harmonic transition-state theory on optB88-vdW//rev-vdW-DF2 gives CH3C(O)NCH* + O* → CH3C(O)NC* + OH* on Ru(10-15) (remark: the same calculation in rev-vdW-DF2 missed its lab check on barriers) a log10 of the forward rate constant in s⁻¹ (200 °C, per site at unit coverages) of -1.5, a log10 of the forward rate constant in s⁻¹ (300 °C, per site at unit coverages) of 1.1, a log10 of the forward rate constant in s⁻¹ (400 °C, per site at unit coverages) of 2.9 and a log10 of the backward rate constant in s⁻¹ (300 °C, per site at unit coverages) of 0.6.
harmonic transition-state theory on optB88-vdW//rev-vdW-DF2 predicts that the reaction MoCp(CO)2(NO)* → MoCp(CO)2* + NO* on Mo(111) (remark: the same calculation in rev-vdW-DF2 missed its lab check on barriers; it probably has a faster way to split) has a log10 of the forward rate constant in s⁻¹ (200 °C) of 12.3, a log10 of the forward rate constant in s⁻¹ (300 °C) of 12.4, a log10 of the forward rate constant in s⁻¹ (400 °C) of 12.4, a log10 of the backward rate constant in s⁻¹ (300 °C, per site at unit coverages) of 12.1 and a log10 of the reaction probability per collision from the gas (300 °C) of 0.0.
harmonic transition-state theory on rev-vdW-DF2 predicts that the reaction CHCHCHCHCHC* → CCHCHCHCHC* + H* on Rh(111) (remark: this method missed its lab check on barriers) has a log10 of the forward rate constant in s⁻¹ (200 °C) of 10.3, a log10 of the forward rate constant in s⁻¹ (300 °C) of 10.8, a log10 of the forward rate constant in s⁻¹ (400 °C) of 11.2 and a log10 of the backward rate constant in s⁻¹ (300 °C, per site at unit coverages) of 8.3.
harmonic transition-state theory on rev-vdW-DF2 predicts that the elementary step C2H5* + * → CH3* + CH2* on Si-terminated Mo3Si(110) (remark: this method missed its lab check on barriers) has a log10 of the forward rate constant in s⁻¹ (200 °C) of -7.1, a log10 of the forward rate constant in s⁻¹ (300 °C) of -3.8, a log10 of the forward rate constant in s⁻¹ (400 °C) of -1.4 and a log10 of the backward rate constant in s⁻¹ (300 °C, per site at unit coverages) of -2.3.
harmonic transition-state theory on rev-vdW-DF2 gives the formation of Si* and Me-amd* from SiN(C(CH3)(NCH3))(CH3)* on the (111) facet of Cu (Me-amd: N,N'-dimethylacetamidinate) (remark: this method missed its lab check on barriers) a log10 of the forward rate constant in s⁻¹ (200 °C) of 6.4, a log10 of the forward rate constant in s⁻¹ (300 °C) of 7.4, a log10 of the forward rate constant in s⁻¹ (400 °C) of 8.2 and a log10 of the backward rate constant in s⁻¹ (300 °C, per site at unit coverages) of 11.4.
harmonic transition-state theory on rev-vdW-DF2 gives the dissociation of adsorbed CHNH to adsorbed CH and NH on Si-terminated TiSi(210) (lattice constants b < c < a) (remark: this method missed its lab check on barriers) a log10 of the forward rate constant in s⁻¹ (200 °C) of 4.9, a log10 of the forward rate constant in s⁻¹ (300 °C) of 6.4, a log10 of the forward rate constant in s⁻¹ (400 °C) of 7.4 and a log10 of the backward rate constant in s⁻¹ (300 °C, per site at unit coverages) of -2.2.
harmonic transition-state theory on rev-vdW-DF2 gives the reaction CH3C(C)C* → CH2C(C)C* + H* on Ni(111) (remark: this method missed its lab check on barriers) a log10 of the forward rate constant in s⁻¹ (200 °C) of 0.1, a log10 of the forward rate constant in s⁻¹ (300 °C) of 2.3, a log10 of the forward rate constant in s⁻¹ (400 °C) of 3.9 and a log10 of the backward rate constant in s⁻¹ (300 °C, per site at unit coverages) of 7.3.
harmonic transition-state theory on RPBE//rev-vdW-DF2 predicts that the loss of one I atom from adsorbed SiF2I to the Ni/Si-terminated NiSi(111) surface, leaving SiF2* and I* has a log10 of the forward rate constant in s⁻¹ (200 °C) of 10.0, a log10 of the forward rate constant in s⁻¹ (300 °C) of 10.4, a log10 of the forward rate constant in s⁻¹ (400 °C) of 10.7 and a log10 of the backward rate constant in s⁻¹ (300 °C, per site at unit coverages) of 5.1.
harmonic transition-state theory on optB88-vdW//rev-vdW-DF2 predicts that the reaction Co(cyclo[CCHCHCHCH])(Cp)* → Co(Cp)* + cyclo[CCHCHCHCH]* on Co(0001) (remark: the same calculation in rev-vdW-DF2 missed its lab check on barriers; the saddle has no imaginary mode on a rigid slab) has a log10 of the forward rate constant in s⁻¹ (200 °C) of 5.3, a log10 of the forward rate constant in s⁻¹ (300 °C) of 6.7, a log10 of the forward rate constant in s⁻¹ (400 °C) of 7.6 and a log10 of the backward rate constant in s⁻¹ (300 °C, per site at unit coverages) of 11.4.
harmonic transition-state theory on rev-vdW-DF2 predicts that the dissociation of Al(Me-amd)Cl* into Al(Me-amd)* and Cl* on Al/Co-terminated CoAl(110) (Me-amd: N,N'-dimethylacetamidinate) (remark: this method missed its lab check on barriers) has a log10 of the forward rate constant in s⁻¹ (200 °C) of 11.2, a log10 of the forward rate constant in s⁻¹ (300 °C) of 11.5, a log10 of the forward rate constant in s⁻¹ (400 °C) of 11.7 and a log10 of the backward rate constant in s⁻¹ (300 °C, per site at unit coverages) of 10.1.
harmonic transition-state theory on optB88-vdW//rev-vdW-DF2 gives CH3Cl* dissociation to CH3* + Cl* on Si-terminated RhSi(011), a MnP-type structure indexed with b < a < c (remark: the same calculation in rev-vdW-DF2 missed its lab check on barriers) a log10 of the forward rate constant in s⁻¹ (200 °C) of 5.8, a log10 of the forward rate constant in s⁻¹ (300 °C) of 6.9, a log10 of the forward rate constant in s⁻¹ (400 °C) of 7.7, a log10 of the backward rate constant in s⁻¹ (300 °C, per site at unit coverages) of -10.2 and a log10 of the reaction probability per collision from the gas (300 °C) of -4.0.
harmonic transition-state theory on r2SCAN+rVV10//rev-vdW-DF2 gives the reaction WOCl4* + SiI3* → WOCl3* + SiClI3* on Si-terminated tetragonal WSi2(112) (remark: the same calculation in rev-vdW-DF2 missed its lab check on barriers; close to its periodic image, so may depend on the cell's size; the barrier may be far too high, as the path may not begin at the reactant's lowest pose; only an estimate, as no saddle converged; further bonds break past the saddle) a log10 of the forward rate constant in s⁻¹ (200 °C, per site at unit coverages) of 2.7, a log10 of the forward rate constant in s⁻¹ (300 °C, per site at unit coverages) of 4.5 and a log10 of the forward rate constant in s⁻¹ (400 °C, per site at unit coverages) of 5.8.
harmonic transition-state theory on rev-vdW-DF2 gives the reaction Al(CH3CH(CH2)CH3)2(CH3)* → Al(CH3CH(CH2)CH3)2* + CH3* on Al-terminated Al3Ta(110) (remark: this method missed its lab check on barriers; a bond is so stretched that an adsorbate may be little more than its pieces) a log10 of the forward rate constant in s⁻¹ (200 °C) of 7.8, a log10 of the forward rate constant in s⁻¹ (300 °C) of 8.7 and a log10 of the forward rate constant in s⁻¹ (400 °C) of 9.4.
harmonic transition-state theory on r2SCAN+rVV10//rev-vdW-DF2 gives CH3C(CH2)OH_ads → CH3C(CH)OH_ads + H_ads on aluminum-terminated RuAl(100) (remark: the same calculation in rev-vdW-DF2 missed its lab check on barriers) a log10 of the forward rate constant in s⁻¹ (200 °C) of -2.2, a log10 of the forward rate constant in s⁻¹ (300 °C) of 0.7, a log10 of the forward rate constant in s⁻¹ (400 °C) of 2.7, a log10 of the backward rate constant in s⁻¹ (300 °C, per site at unit coverages) of 2.5 and a log10 of the reaction probability per collision from the gas (300 °C) of -6.3.
harmonic transition-state theory on rev-vdW-DF2 gives the reaction WH(Cp)* → W(Cp)* + H* on W(110) (remark: this method missed its lab check on barriers) a log10 of the forward rate constant in s⁻¹ (200 °C) of 8.1, a log10 of the forward rate constant in s⁻¹ (300 °C) of 9.0, a log10 of the forward rate constant in s⁻¹ (400 °C) of 9.7 and a log10 of the backward rate constant in s⁻¹ (300 °C, per site at unit coverages) of 10.6.
harmonic transition-state theory on optB88-vdW//rev-vdW-DF2 predicts that the loss of one H atom from adsorbed CH3OH to the N/Ti-terminated TiN(100) surface, leaving CH3O* and H* (remark: the same calculation in rev-vdW-DF2 missed its lab check on barriers) has a log10 of the forward rate constant in s⁻¹ (200 °C) of 9.5, a log10 of the forward rate constant in s⁻¹ (300 °C) of 10.0, a log10 of the forward rate constant in s⁻¹ (400 °C) of 10.3, a log10 of the backward rate constant in s⁻¹ (300 °C, per site at unit coverages) of 5.2 and a log10 of the reaction probability per collision from the gas (300 °C) of -0.2.
harmonic transition-state theory on optB88-vdW//rev-vdW-DF2 predicts that the reaction SiCl3I* → SiCl3* + I* on Ni-terminated δ-Ni2Si(100) (axes b < a < c) (remark: the same calculation in rev-vdW-DF2 missed its lab check on barriers) has a log10 of the forward rate constant in s⁻¹ (200 °C) of 8.9, a log10 of the forward rate constant in s⁻¹ (300 °C) of 9.6, a log10 of the forward rate constant in s⁻¹ (400 °C) of 10.2, a log10 of the backward rate constant in s⁻¹ (300 °C, per site at unit coverages) of -4.4 and a log10 of the reaction probability per collision from the gas (300 °C) of 0.0.
harmonic transition-state theory on r2SCAN+rVV10//rev-vdW-DF2 predicts that the loss of one H atom from adsorbed CH3N(CH)CH3 to the Al/Rh-terminated RhAl(110) surface, leaving CH3N(C)CH3* and H* (remark: the same calculation in rev-vdW-DF2 missed its lab check on barriers) has a log10 of the forward rate constant in s⁻¹ (200 °C) of 9.6, a log10 of the forward rate constant in s⁻¹ (300 °C) of 10.2, a log10 of the forward rate constant in s⁻¹ (400 °C) of 10.6 and a log10 of the backward rate constant in s⁻¹ (300 °C, per site at unit coverages) of 4.6.
harmonic transition-state theory on optB88-vdW//rev-vdW-DF2 gives the reaction SiClF2* → SiF2* + Cl* on Si/Ti-terminated C54-TiSi2(131) (axes a < b < c) (remark: the same calculation in rev-vdW-DF2 missed its lab check on barriers) a log10 of the forward rate constant in s⁻¹ (200 °C) of 12.3, a log10 of the forward rate constant in s⁻¹ (300 °C) of 12.3, a log10 of the forward rate constant in s⁻¹ (400 °C) of 12.3 and a log10 of the backward rate constant in s⁻¹ (300 °C, per site at unit coverages) of 6.8.
harmonic transition-state theory on optB88-vdW//rev-vdW-DF2 predicts that SiBr2Cl2_ads → SiBrCl2_ads + Br_ads on silicon-terminated TaSi2(10-12) (remark: the same calculation in rev-vdW-DF2 missed its lab check on barriers) has a log10 of the forward rate constant in s⁻¹ (200 °C) of 8.3, a log10 of the forward rate constant in s⁻¹ (300 °C) of 9.1, a log10 of the forward rate constant in s⁻¹ (400 °C) of 9.6, a log10 of the backward rate constant in s⁻¹ (300 °C, per site at unit coverages) of -1.5 and a log10 of the reaction probability per collision from the gas (300 °C) of -3.1.
harmonic transition-state theory on RPBE//rev-vdW-DF2 predicts that CH3NH_ads → CH3N_ads + H_ads on silicon-terminated NbSi2(10-12) has a log10 of the forward rate constant in s⁻¹ (200 °C) of 1.6, a log10 of the forward rate constant in s⁻¹ (300 °C) of 3.7, a log10 of the forward rate constant in s⁻¹ (400 °C) of 5.2 and a log10 of the backward rate constant in s⁻¹ (300 °C, per site at unit coverages) of 2.8.
harmonic transition-state theory on r2SCAN+rVV10//rev-vdW-DF2 gives the reaction Ir(Cp)* + H* → Ir* + CpH* on Ir(211) (remark: the same calculation in rev-vdW-DF2 missed its lab check on barriers; the saddle is mainly another motion than the bond's breaking) a log10 of the forward rate constant in s⁻¹ (200 °C, per site at unit coverages) of -5.6, a log10 of the forward rate constant in s⁻¹ (300 °C, per site at unit coverages) of -2.5, a log10 of the forward rate constant in s⁻¹ (400 °C, per site at unit coverages) of -0.3 and a log10 of the backward rate constant in s⁻¹ (300 °C, per site at unit coverages) of 1.7.
harmonic transition-state theory on rev-vdW-DF2 predicts that C2H6 fragmentation from the adsorbed state to give 2 CH3* on Si-terminated, (210)-oriented HfSi (cell edges b < c < a) (remark: this method missed its lab check on barriers) has a log10 of the forward rate constant in s⁻¹ (200 °C) of -13.8, a log10 of the forward rate constant in s⁻¹ (300 °C) of -9.3, a log10 of the forward rate constant in s⁻¹ (400 °C) of -6.1, a log10 of the backward rate constant in s⁻¹ (300 °C, per site at unit coverages) of -2.8 and a log10 of the reaction probability per collision from the gas (300 °C) of -20.8.
harmonic transition-state theory on rev-vdW-DF2 gives SiF2I_ads → SiF2_ads + I_ads on silicon-terminated NiSi2(111) (remark: this method missed its lab check on barriers) a log10 of the forward rate constant in s⁻¹ (200 °C) of 6.0, a log10 of the forward rate constant in s⁻¹ (300 °C) of 7.2, a log10 of the forward rate constant in s⁻¹ (400 °C) of 7.9 and a log10 of the backward rate constant in s⁻¹ (300 °C, per site at unit coverages) of 7.2.